Simulation summary

Within r²SCAN, substitutional palladium on the nickel site (Pd_Ni) in orthorhombic CaYNi₄Si₄ (space group No. 65) (1 of 12 replaced) is found to have a density of states within about 0.4 eV of the Fermi level of 0.588 states/eV per atom.
Within HSE, hexagonal ScNiAl(101̄0) (space group No. 189) (thickness t = 17.7 Å) is found to have a density of states within about 0.2 eV of the Fermi level of 0.563 states/eV per atom.